Compound, Symmetry, System, Theory, Remark, Result
ordered Hf0.5Zr0.5O2, "Pc, #7", "cobalt atom occupying a hafnium lattice site, polar orthorhombic phase, Hf and Zr in alternate (001) planes, charge -1, spin 2, about C1 symmetry, nucleus: O with 2 Zr at 2.09 to 2.22 Å, 1 Co at 2.22 Å and 1 Hf at 2.23 Å, 2.22 Å from the atom with the most spin", HSE06 hybrid DFT, -, isotropic ¹⁷O hyperfine coupling a -9.45 MHz; axial ¹⁷O hyperfine coupling b (A∥ = a + 2b) -3.53 MHz; quadrupole coupling eQVzz/h of ¹⁷O -1.78 MHz; field-gradient asymmetry η 0.30; net spin on the atom (in its Voronoi cell) 0.076 electrons; net s spin on the atom (in its PAW sphere) 0.005 electrons
initial complex of ScH2Br with AlH3 on the gas-phase ligand-exchange pathway to ScH3 + AlH2Br, -, singlet, PW6B95-D3(BJ)//ωB97X-D3(BJ), not checked against measurements, enthalpy at 298 K relative to the separated reactants -190.0 kJ/mol
tetragonal ordered AlSb0.5As0.5, "P-4m2, #115", "chromium atom occupying an aluminum lattice site, an ordered alloy", DD-RSH-CAM, this method missed its lab check, highest stable charge 0.00 e; lowest stable charge -1 e
uncovered Ag(111) surface, -, "reaction MoO2Cl2 → MoO2Cl* + Cl* (dissociative adsorption), 1.15 nm² cell", RPBE//r2SCAN+rVV10, r2SCAN+rVV10 missed its lab check on barriers; the saddle may be that of another motion, activation barrier (largest rise from a minimum to a saddle) 0.19 eV; reverse barrier (largest rise from a minimum to a saddle) 0.09 eV
amorphous Ga-Zn oxide (Ga:Zn = 1:5), -, "O atom (bonded to 4 Zn; 3.45 Å from the defect) at interstitial H (charge -1; as a hydroxyl; nearest metals Zn at 2.4 Å, Zn at 2.5 Å, Zn at 2.6 Å, Zn at 2.6 Å and Zn at 2.8 Å)", r2SCAN meta-GGA, "not checked against measurements; a learned potential made the glass; it may ionize in a larger cell; metals trap two of the electrons, and in HSE06 such forms are almost never as stable as charge +1; includes a lasting rearrangement of the glass; without the cell's charged background, about 0.2 eV higher per unit of positive charge; with the core hole its sign may differ", initial-state O 1s binding-energy shift (relative to its element's mean in the defect-free film) 0.48 eV; initial-state O 1s binding-energy shift (relative to the same atom without the defect) 0.41 eV
amorphous In-Ga-Zn oxide (In:Ga:Zn = 10:1:1), -, "In atom (neighbours O at 2.06, 2.10, 2.12, 2.15, 2.21 and 2.55 Å; nearest metal Zn at 2.92 Å; 7.58 Å from the defect) at an O vacancy holding one H (charge 0; as H on metal; the missing O was bonded to 3 In and 1 Ga; nearest metals Ga at 1.8 Å, In at 2.3 Å, In at 2.5 Å, In at 2.8 Å and In at 3.5 Å)", r2SCAN meta-GGA, not checked against measurements; a learned potential made the glass; it may ionize in a larger cell; this method's Ga and In couplings were 30 to 70% too small in two measured radicals; the isotropic part lacks core polarization; this form is never the stable one in HSE06, isotropic ¹¹⁵In hyperfine coupling 47.0 MHz; principal ¹¹⁵In hyperfine value (smallest in size) 46.3 MHz; principal ¹¹⁵In hyperfine value (middle in size) 46.4 MHz; principal ¹¹⁵In hyperfine value (largest in size) 48.4 MHz
clean hexagonal La2O3(0001) slab, -, "ordered monolayer of the amine C10H6F17N (R-NH2 → RNH2*, R = 1H,1H,2H,2H-perfluorodecyl), 2.99 molecules per nm², 2 per cell", rev-vdW-DF2, not checked against measurements, "reaction energy per molecule (from the uncoated surface and the gas, negative if favourable) -1.40 eV; reaction energy per area (from the uncoated surface and the gas, negative if favourable) -4.2 eV/nm²"
In-Ga-O in the amorphous phase (In:Ga at. ratio 3:1), -, "In atom (bonded to 5 O; 2.92 Å from the defect) at interstitial H (charge +1; as a hydroxyl; nearest metals Ga at 2.5 Å, In at 2.6 Å, In at 2.9 Å, In at 3.0 Å and In at 3.1 Å)", r2SCAN meta-GGA, "such values missed their lab check, which had only other elements; a learned potential made the glass", quadrupole coupling C_Q of ¹¹⁵In 136 MHz; field-gradient asymmetry η 0.57
m-ZrO2, -, "molybdenum atom occupying a zirconium lattice site, charge 0, spin 1, about C1 symmetry, nucleus: Mo with 7 O at 2.02 to 2.21 Å, part of the defect and with the most spin", r2SCAN on HSE06 geometries, "transition-metal guests' couplings missed their lab check; the orbital term is left out, and may be large", isotropic ⁹⁵Mo hyperfine coupling a 81.6 MHz; axial ⁹⁵Mo hyperfine coupling b (A∥ = a + 2b) -8.53 MHz
interstitial oxygen near the interface between amorphous SiO2 and amorphous InGaZnO4 in model 2, -, "5.2 Å into the amorphous InGaZnO4 from interface 2, bonded to 1 O at charge +2, bonded to 1 Si + 2 Zn at charge -2", HSE06 hybrid DFT, one site in one model; a metastable level; the glass itself may hold the carrier; the defect moves or rebonds away from this site; its depth differs with its charge; this method missed its lab check, transition level above valence band of amorphous InGaZnO4 (0/-1) 1.76 eV; transition level below conduction band of amorphous InGaZnO4 (0/-1) 0.86 eV; transition level above valence band of amorphous SiO2 (0/-1) 2.50 eV; transition level below conduction band of amorphous SiO2 (0/-1) 4.97 eV
ferroelectric Pca21-phase HfO2 with uncompensated V_O (3.12% of O sites), -, "(001) film at +2% biaxial strain, Hf32O62 cell, uniform polarization reversal through the tetragonal structure", r2SCAN+rVV10, "not checked against measurements; the tetragonal structure is no minimum here, so the path may pass by others", "energy of the reversed state relative to the start, with the dopants left in place 0.0 meV per formula unit; spontaneous polarization (half the charge switched along c) 48.8 μC/cm²"
the reaction Cu(Cp)* → Cu* + (Cp)* on Al/Cu-terminated θ-CuAl2(101), -, -, optB88-vdW//rev-vdW-DF2, the same calculation in rev-vdW-DF2 missed its lab check; the saddle has no imaginary mode on a rigid slab; the surface itself rearranges, activation barrier from the adsorbed reactant 0.19 eV